Computed values

β-N4Si3 (P6_3/m, No. 176), germanium replacing nitrogen, charge 0, spin 1/2, on the N site with 3 Si at a mean 1.73 Å, about C3h symmetry, nucleus: N with 3 Si at 1.76 Å, 2.84 Å from the atom with the most spin, mean of 2 alike
functional: HSE06
remark: this charge is never the stable one
¹⁴N isotropic hyperfine coupling constant: 22.4 MHz
¹⁴N anisotropic hyperfine constant b (A∥ = a + 2b): 4.63 MHz
quadrupolar coupling constant CQ for nitrogen-14: -2.29 MHz
ηQ: 0.00
∫(ρ↑ − ρ↓) dV over the atom's Voronoi cell: 0.099 electrons
integrated s spin density inside the atomic PAW sphere: 0.008 electrons

wurtzite AlN (P6_3mc, No. 186), nitrogen vacancy next to oxygen replacing nitrogen, charge +1, spin 1/2, about Cs symmetry, nucleus: N with 4 Al at 1.88 to 1.90 Å, 3.56 Å from the atom with the most spin, mean of 2 alike
functional: DD-PBE0 on HSE06 geometries
¹⁴N isotropic hyperfine coupling constant: 11.5 MHz
¹⁴N anisotropic hyperfine constant b (A∥ = a + 2b): 1.32 MHz
quadrupolar coupling constant CQ for nitrogen-14: -0.32 MHz
∫(ρ↑ − ρ↓) dV over the atom's Voronoi cell: 0.030 electrons